crystal, symmetry, system, experiment, theory, remark, mean electron effective mass [m_e]
orthorhombic BaCl2, Pnma, -, -, PBEsol, -, 0.70
BeZnS2, #115, -, -, PW91, -, 0.41
Rb4ClF3, #221, -, -, PBE, -, 0.49
fluorite CaF2, -, -, -, LDA, -, 0.54
B2AlN3, #44, -, -, LDA, -, 0.40
ScAl2N3, #119, -, -, LDA, -, 0.45
zinc-blende InP, #216, -1% biaxial strain parallel to (111), "unstrained InP (F-43m): electron mass = 0.079 m_e (298 K, density-of-states)", r2SCAN, -, 0.08
3C-SiC, -, -1.6% uniaxial strain parallel to [110], "unstrained SiC (zincblende, F-43m): electron mass = 0.31 m_e", optB88-vdW, -, 0.30
Na2Te, #225, -, -, r2SCAN, -, 0.24
B1 CaSe, -, +2.25% uniaxial strain parallel to [001], -, optB88-vdW, doubtful, 0.40
CsRb3I4, Pm-3m, -, -, PBEsol, -, 0.33
rock-salt LiF, -, -, -, PBE, -, 0.86